Calculated properties

formula  symmetry  functional  result
BiSbO<sub>2</sub>I<sub>2</sub>  P4mm  r2SCAN+rVV10  mean electron mass 0.30 m_e
NaAlSiS<sub>4</sub>  I-4  DFT (r2SCAN)  volume 24.2 Å³/atom